r²SCAN ΔSCF on r²SCAN+rVV10 geometries predicts that a C atom (bonded to N and 2 C; C-N 1.38 Å, C-C 1.40 Å) of intact adsorbed benzotriazole on dried a-SiO2 with strained, exposed Si atoms and 1.4 free OH groups per nm² (areal coverage of 0.69 per square nanometer) (remark: not checked against measurements; one small patch, and a learned potential made the glass; the surface is metastable, as it has a lower form) has a core-level C 1s binding-energy shift (relative to C bonded to N and 2 C in gaseous benzotriazole, 1.38, 1.40 and 1.41 Å from its heavy neighbours) of 1.52 eV, an initial-state part of the C 1s shift (relative to C bonded to N and 2 C in gaseous benzotriazole, 1.38, 1.40 and 1.41 Å from its heavy neighbours) of 2.28 eV and a final-state (screening) part of the C 1s shift (relative to C bonded to N and 2 C in gaseous benzotriazole, 1.38, 1.40 and 1.41 Å from its heavy neighbours) of -0.76 eV.